Calculations on Ni3CoLa2 (R-3m, rhombohedral) with r²SCAN yield a size of the Ni NMR quadrupolar coupling CQ of 14.2 MHz, a highest NQR transition frequency for Ni of 7.15 MHz, an electric field gradient Vzz at Co of 2.20 ×10²¹ V/m², a ηQ(Co) of 0.43, a size of the Co NMR quadrupolar coupling CQ of 22.4 MHz and a highest NQR transition frequency for Co of 4.70 MHz.

Calculations on In2Ag2Ca2Ba (R-3m, rhombohedral) with r²SCAN yield a size of the In NMR quadrupolar coupling CQ of 19.1 MHz and a highest NQR transition frequency for In of 3.18 MHz.

With r²SCAN, we obtain for LaTiSbO6 (Pna21) a size of the Ti NMR quadrupolar coupling CQ of 12.0 MHz, a highest NQR transition frequency for Ti of 2.31 MHz, an electric field gradient Vzz at Sb of -2.50 ×10²¹ V/m², a ηQ(Sb) of 0.88, a size of the Sb NMR quadrupolar coupling CQ of 32.9 MHz and a highest NQR transition frequency for Sb of 8.87 MHz.

With r²SCAN, we obtain for InNi6Ti (P4/mmm, tetragonal) a size of the In NMR quadrupolar coupling CQ of 24.1 MHz and a highest NQR transition frequency for In of 4.02 MHz.

With r2SCAN+U+rVV10, we obtain for MnZn2Br6 (Ibam, orthorhombic) a size of the Mn NMR quadrupolar coupling CQ of 24.1 MHz and a highest NQR transition frequency for Mn of 6.83 MHz.

Calculations on KAlF4 (P4/mbm) with r²SCAN yield a size of the Al NMR quadrupolar coupling CQ of 8.19 MHz and a highest NQR transition frequency for Al of 2.46 MHz.

With r²SCAN, we obtain for ZnAu2Nb (P4/mmm, tetragonal) a size of the Zn NMR quadrupolar coupling CQ of 0.623 MHz and a highest NQR transition frequency for Zn of 0.187 MHz.

Calculations on PtTi2ZrN (P4/mmm, tetragonal) with r²SCAN yield a size of the Ti NMR quadrupolar coupling CQ of 53.2 MHz, a highest NQR transition frequency for Ti of 11.4 MHz, an electric field gradient Vzz at N of 0.16 ×10²¹ V/m², a ηQ(N) of 0.00, a size of the N NMR quadrupolar coupling CQ of 0.078 MHz and a highest NQR transition frequency for N of 0.059 MHz.

With r²SCAN, we obtain for Rh3NiCa2Ge4 (P-4m2, tetragonal) a size of the Ni NMR quadrupolar coupling CQ of 4.09 MHz and a highest NQR transition frequency for Ni of 2.05 MHz.

Calculations on WLaBa2O6 (P2_1/c, monoclinic) with r2SCAN+U yield a size of the La NMR quadrupolar coupling CQ of 37.6 MHz, a highest NQR transition frequency for La of 7.94 MHz, an electric field gradient Vzz at W of 12.3 ×10²¹ V/m² and a ηQ(W) of 0.44.

Calculations on HfKS2F (P2_1/m, monoclinic) with r²SCAN yield a size of the Hf NMR quadrupolar coupling CQ of 883 MHz, a highest NQR transition frequency for Hf of 188 MHz, an electric field gradient Vzz at F of 3.88 ×10²¹ V/m² and a ηQ(F) of 0.16.

With r²SCAN, we obtain for TaMnCu6Se8 (F-43m, cubic) a size of the Mn NMR quadrupolar coupling CQ of 0.157 MHz, a highest NQR transition frequency for Mn of 0.047 MHz, an electric field gradient Vzz at Ta of -0.031 ×10²¹ V/m², a ηQ(Ta) of 0.00, a size of the Ta NMR quadrupolar coupling CQ of 2.38 MHz and a highest NQR transition frequency for Ta of 0.509 MHz.

Calculations on V4S9Br4 (P4/nmm) with r2SCAN+rVV10 yield a size of the Br NMR quadrupolar coupling CQ of 199 MHz and a highest NQR transition frequency for Br of 101 MHz.

Calculations on Ca2Cu2US5 (C2/m) with r²SCAN yield a size of the Cu NMR quadrupolar coupling CQ of 11.4 MHz and a highest NQR transition frequency for Cu of 5.74 MHz.

With r²SCAN, we obtain for LaTaVGe2 (I-4m2) a size of the Ta NMR quadrupolar coupling CQ of 267 MHz, a highest NQR transition frequency for Ta of 57.0 MHz, an electric field gradient Vzz at V of 2.85 ×10²¹ V/m², a ηQ(V) of 0.08, a size of the V NMR quadrupolar coupling CQ of 3.59 MHz and a highest NQR transition frequency for V of 0.768 MHz.

With r2SCAN+rVV10, we obtain for ThNAt (P4/nmm, tetragonal) a size of the N NMR quadrupolar coupling CQ of 0.342 MHz, a highest NQR transition frequency for N of 0.256 MHz, an electric field gradient Vzz at At of -3.50 ×10²¹ V/m² and a ηQ(At) of 0.00.

Calculations on MoTa3Zr2 (R-3m, rhombohedral) with r²SCAN yield a size of the Ta NMR quadrupolar coupling CQ of 828 MHz, a highest NQR transition frequency for Ta of 177 MHz, an electric field gradient Vzz at Mo of 10.2 ×10²¹ V/m², a ηQ(Mo) of 0.00, a size of the Mo NMR quadrupolar coupling CQ of 5.41 MHz and a highest NQR transition frequency for Mo of 1.62 MHz.

With r²SCAN, we obtain for Pt9Ca3GeB2 (P-3m1, trigonal) a size of the B NMR quadrupolar coupling CQ of 0.256 MHz and a highest NQR transition frequency for B of 0.128 MHz.

With r²SCAN, we obtain for TaIr2Cu (I4/mmm) a size of the Cu NMR quadrupolar coupling CQ of 11.0 MHz and a highest NQR transition frequency for Cu of 5.50 MHz.

Calculations on Fr2NaCoH6 (P-3m1) with r²SCAN yield a size of the H NMR quadrupolar coupling CQ of 0.065 MHz and a highest NQR transition frequency for H of 0.051 MHz.

Calculations on In2Mg9Ba (I4_1/amd, tetragonal) with r²SCAN yield a size of the In NMR quadrupolar coupling CQ of 94.8 MHz and a highest NQR transition frequency for In of 15.5 MHz.

With r2SCAN+U+rVV10, we obtain for CoLiNaBr4 (I-4, tetragonal) a size of the Li NMR quadrupolar coupling CQ of 0.055 MHz, a highest NQR transition frequency for Li of 0.027 MHz, an electric field gradient Vzz at Co of 6.06 ×10²¹ V/m², a ηQ(Co) of 0.00, a size of the Co NMR quadrupolar coupling CQ of 61.6 MHz and a highest NQR transition frequency for Co of 13.2 MHz.

With r²SCAN, we obtain for PdMg3Sr (P2_1/m, monoclinic) a size of the Pd NMR quadrupolar coupling CQ of 107 MHz and a highest NQR transition frequency for Pd of 32.2 MHz.

Calculations on Pd3NiZr2HfAs4 (Pm, monoclinic) with r²SCAN yield a size of the Ni NMR quadrupolar coupling CQ of 16.7 MHz and a highest NQR transition frequency for Ni of 8.43 MHz.

Calculations on La2PdZn3Ga4 (P-4m2) with r²SCAN yield a size of the Pd NMR quadrupolar coupling CQ of 20.6 MHz and a highest NQR transition frequency for Pd of 6.18 MHz.

With r2SCAN+rVV10, we obtain for C11H12Cl2N2OS (P-1, triclinic) a size of the S NMR quadrupolar coupling CQ of 33.7 MHz and a highest NQR transition frequency for S of 18.6 MHz.

Calculations on Sr2Pd6BP (R-3m) with r²SCAN yield a size of the B NMR quadrupolar coupling CQ of 0.277 MHz, a highest NQR transition frequency for B of 0.139 MHz, an electric field gradient Vzz at P of -3.42 ×10²¹ V/m² and a ηQ(P) of 0.00.

Calculations on C6H8MnN10O2 (Aea2, orthorhombic) with r2SCAN+rVV10 yield a size of the O NMR quadrupolar coupling CQ of 8.69 MHz and a highest NQR transition frequency for O of 2.50 MHz.

Calculations on CuGd4LiO8 (Cmmm, orthorhombic) with r²SCAN yield a size of the Cu NMR quadrupolar coupling CQ of 51.8 MHz and a highest NQR transition frequency for Cu of 25.9 MHz.

Calculations on ZnSbBO5 (C2/c, monoclinic) with r²SCAN yield a size of the Sb NMR quadrupolar coupling CQ of 76.1 MHz, a highest NQR transition frequency for Sb of 20.5 MHz, an electric field gradient Vzz at B of 0.37 ×10²¹ V/m², a ηQ(B) of 0.57, a size of the B NMR quadrupolar coupling CQ of 0.367 MHz and a highest NQR transition frequency for B of 0.193 MHz.

Calculations on Ga2PtPdSr (P4/nmm, tetragonal) with r²SCAN yield a size of the Pd NMR quadrupolar coupling CQ of 51.8 MHz and a highest NQR transition frequency for Pd of 15.6 MHz.

Calculations on CuAg2YF8 (P-1, triclinic) with r2SCAN+U yield a size of the Cu NMR quadrupolar coupling CQ of 86.4 MHz and a highest NQR transition frequency for Cu of 43.3 MHz.